Simulation summary

Al on Ga's site next to interstitial Be in wurtzite GaN (space group P63mc) (charge +2, Cs symmetry, local vibrational mode: the 6th highest of 10 found about its light atoms, in a phonon gap) was studied in r2SCAN meta-GGA (remark: its lab check passed, but had no case like this; further local modes may be missing), where its isotope shift of the harmonic wavenumber (¹⁵N in place of ¹⁴N at an N 1.67 Å from the defect's Be) equals -5.0 cm-1.